Calculated properties

near-interfacial V_O in an amorphous HfO2/In3GaZn2O8 bilayer, both layers amorphous, 0.5 Å into the amorphous In3GaZn2O8 from interface 2 by r2SCAN (remark: one site in one model; shallow levels aren't counted; the defect moves or rebonds away from this site; a lower structure may be missing) => only stable charge state within the gap of amorphous In3GaZn2O8 2 e
near-interfacial V_O in an amorphous Al2O3/In3GaZn2O8 bilayer, both layers amorphous, 0.6 Å into the amorphous In3GaZn2O8 from interface 2, at a site bonded to 1 Al + 1 Ga + 1 In by r2SCAN (remark: one site in one model; shallow levels aren't counted; a lower structure may be missing) => only stable charge state within the gap of amorphous In3GaZn2O8 2 e